First-principles data

- wurtzite-structure AlN containing 16.7 at.% zinc and 16.7 at.% hafnium relative to total cations, (0001) film, ε<sub>xx</sub> = ε<sub>yy</sub> = +3%, single SQS cell (Al<sub>32</sub>Zn<sub>8</sub>Hf<sub>8</sub>N<sub>48</sub>), lowest unconstrained switching pathway found, 48 f.u. switched: HSE06 on r2SCAN+rVV10 geometries calculated bandgap (at the transition state) 2.86 eV
- Pca2₁ Hf<sub>0.5</sub>Zr<sub>0.5</sub>O<sub>2</sub>, epitaxially strained to the (101) plane of the polar phase at -1% biaxial strain, in its own lowest-energy orientation, single Hf<sub>16</sub>Zr<sub>16</sub>O<sub>64</sub> SQS: HSE06 on r2SCAN+rVV10 geometries (remark: not checked against measurements) calculated bandgap 5.74 eV
- ZrSSe-on-SnS<sub>2</sub> bilayer, AbC BcA stacked, with the ZrSSe layer ordered Se-Zr-S upward, stacking notation starts at the bottom, capitals mark anions, common in-plane lattice imposed on the layers: HSE06 on r2SCAN+rVV10 geometries (remark: not checked against measurements) calculated bandgap 1.25 eV